Calculated properties

tetragonal uranium diantimonide (USb2) (P4/nmm), +1.5% [100] uniaxial strain
functional: SevenNet-0 (machine-learned potential)
strain energy: 0.427 meV/atom
uniaxial stress σ (positive in tension): 0.340 GPa